First-principles data

Q: What does r2SCAN meta-GGA give for a self-trapped electron in triclinic Sr2B5O9(OH)·H2O (#1)?
A: The self-trapping energy E_ST is 1.10 eV, the energy level below the conduction band minimum is 4.00 eV and the lattice distortion energy is 2.90 eV.